formula & symmetry & theory & plasma energy [eV] & r.m.s. Fermi speed [×10⁵ m/s] & ρ$_{0}$ × λ [×10⁻¹⁶ Ω m²] & lowest Drude plasma frequency [eV] & highest plasma frequency ω$_{p}$ in any direction [eV] & product of bulk resistivity and mean free path (ρ$_{0λ}$) along the optimal axis [×10⁻¹⁶ Ω m²] \\
\hline
ScPt$_{2}$ & C2/m & DFT (r2SCAN) & 4.09 & 4.90 & 15.7 & 3.77 & 4.48 & 13.3 \\
Fe3Pt & I4/mmm & DFT (r2SCAN) & 6.19 & 6.16 & 9.64 & 6.13 & 6.22 & 9.54 \\
MgAg2Zn3 & C2/m & DFT (r2SCAN) & 7.64 & 12.2 & 10.8 & 7.23 & 8.26 & 9.50 \\
Ti$_{2}$ReB$_{2}$ & P4/mbm & DFT (r2SCAN) & 3.93 & 5.66 & 18.5 & 3.06 & 5.25 & 10.7 \\
FeIr5In4 & P4/mmm & DFT (r2SCAN) & 3.88 & 4.93 & 17.9 & 2.54 & 4.39 & 14.2 \\
La$_{2}$YMg$_{2}$ & Cmmm & DFT (r2SCAN) & 3.00 & 3.48 & 21.4 & 2.38 & 3.60 & 15.2 \\
BaInGa$_{2}$ & Pnma & DFT (r2SCAN) & 3.00 & 5.13 & 29.2 & 2.25 & 4.06 & 16.3 \\
Sr$_{2}$AuAs & Amm2 & r2SCAN+rVV10 & 0.38 & 1.81 & 686 & 0.20 & 0.59 & 319 \\
Hf$_{2}$GeC & P6$_{3}$/mmc & DFT (r2SCAN) & 5.09 & 6.47 & 13.3 & 4.56 & 5.33 & 12.8 \\
YPd$_{4}$Pt & C2/m & DFT (r2SCAN) & 4.43 & 5.63 & 15.3 & 3.78 & 4.89 & 13.0 \\
CeRuH$_{5}$ & Immm & DFT (r2SCAN) & 1.53 & 1.19 & 53.1 & 0.19 & 2.57 & 23.0 \\
Ca5Cu2Au & I4/mcm & DFT (r2SCAN) & 3.10 & 4.29 & 23.2 & 2.96 & 3.17 & 22.3 \\
Zr$_{3}$Ni$_{8}$In & R3m & DFT (r2SCAN) & 2.57 & 2.25 & 17.8 & 2.52 & 2.59 & 17.4 \\
MgPd$_{5}$Bi & P4/mmm & DFT (r2SCAN) & 4.82 & 6.65 & 15.9 & 4.49 & 5.42 & 14.2 \\
K$_{3}$(CO$_{3}$)$_{2}$ & Pnnm & DFT (r2SCAN) & 0.52 & 0.43 & 85.3 & 0.27 & 0.73 & 41.7 \\
HfNi$_{5}$B$_{2}$ & Immm & DFT (r2SCAN) & 4.12 & 4.20 & 12.8 & 3.10 & 4.93 & 9.30 \\